Calculated properties

When Fe on Ga's site next to Zn on Ga's site in wurtzite GaN (space group P63mc) (charge -1, spin 5/2, about Cs symmetry, nucleus: Ga with 4 N at 1.94 to 1.95 Å, 3.19 Å from the atom with the most spin, mean of 2 alike, the lower in isotropic coupling's size of 2 such) is calculated with PBEsol on HSE06 geometries, the ⁶⁹Ga quadrupolar coupling constant C_Q is -1.83 MHz and the Voronoi spin population of the atom is 0.013 electrons.
When the lithium-titanium pair (Li_{Ga}–Ti_{Ga}) in β-Ga₂O₃ (charge 0, spin 1/2, on the Ga site with 4 O at a mean 1.84 Å and the Ga site with 6 O at a mean 2.00 Å, about C1 symmetry, nucleus: Ga with 4 O at 1.82 to 1.89 Å, 1.89 Å from the atom with the most spin) is calculated with DFT-HSE06, the ⁶⁹Ga quadrupolar coupling constant C_Q is -23.8 MHz, the quadrupolar asymmetry parameter η_Q is 0.86, the Voronoi spin population of the atom is -0.006 electrons, the atomic s spin population ρ_s (PAW sphere) is -0.005 electrons, the p contribution to the site's PAW-sphere spin magnetisation is -0.010 electrons and the d-projected spin magnetization within the atom's PAW sphere is 0.005 electrons.
When the nitrogen-nitrogen pair (N_{O}–N_{O}) in InGaZnO₄ (space group P2/m) (Ga and Zn ordered in rows, charge -1, spin 1/2, on the O site with 2 Ga and 2 Zn at a mean 2.03 Å and the O site with 2 Ga and 2 Zn at a mean 2.03 Å, about C1 symmetry, nucleus: Ga with 2 N at 1.87 to 1.94 Å and 2 O at 1.90 to 1.98 Å, 1.94 Å from the atom with the most spin) is calculated with r²SCAN on HSE06 geometries, the ⁶⁹Ga quadrupolar coupling constant C_Q is -39.2 MHz and the Voronoi spin population of the atom is -0.008 electrons.